{"formula": "CoNiGeSi", "sg": "Pm", "case": "superlattice with 2/2 periodicity", "xc": "MACE-MPA-0 (machine-learned potential)", "bulk modulus [GPa]": 158}
{"formula": "Mo2TeSSe2", "sg": "R3m", "case": "superlattice with 1/1 periodicity", "xc": "LDA (VWN)", "remark": "doubtful", "mean electron effective mass [m_e]": 0.69}
{"formula": "PbSiSnGe", "sg": "Pm", "case": "superlattice with 2/2 periodicity", "xc": "PBEsol", "density of states within about 0.4 eV of the Fermi level [states/eV per atom]": 0.200}
{"formula": "Sn2Pb2S2SeTe", "sg": "Pm", "case": "2 + 2 superlattice", "xc": "PET-OMat-S (machine-learned potential)", "elastic Debye temperature [K]": 144.5}